r2SCAN gives the Al primary knock-on atom (PKA) in hexagonal AlN (No. 186) (wurtzite structure, bonded to 4 N, 192-atom cell at 0 K, kicked about 3° off the line of one of its bonds, away from that neighbour, 67° from pointing at a bonded neighbour, 72° from the c axis, on a line that passes 1.3 Å from the Al atom 4.2 Å ahead, one trajectory after a recoil of 29.7 eV) (remark: not checked against measurements) an energy stored in the relaxed damage of 11.58 eV.